Calculated properties

Formula & Case & Functional & Remark & Thermochemical threshold energy at 0 K [eV] \\
\hline
reaction SiH$_{2}$(C$_{2}$H$_{4}$)(g) + e⁻ → SiH$_{2}$⁺(g) + C$_{2}$H$_{4}$(g) + 2e⁻ & - & ωB97M-V//ωB97X-D3(BJ) & not checked against measurements & 10.93 \\
gas-phase dissociative ionization e⁻ + C6F12O → i-C3F7 + CF3CF2CO⁺ + 2 e⁻ & parent molecule: perfluoro(2-methyl-3-pentanone) & B2GP-PLYP-D3(BJ)//ωB97X-D3(BJ) & this method's mean absolute error is over its lab check's limit & 11.67 \\